Calculated properties

KMn2(PO4)3 (R-3c), double counting: following, kelvin: 600, wavelength: 633 by r²SCAN+DMFT at 600 K with no U on the anions, paramagnetic, at long wavelengths → static electronic refractive index (DFT+DMFT) 1.94
tetragonal MnLiO₂ (I4₁/amd, No. 141), double counting: following, kelvin: 600, wavelength: 633 by r²SCAN+DMFT at 600 K with no U on the anions, paramagnetic, at long wavelengths → static electronic refractive index (DFT+DMFT) 2.08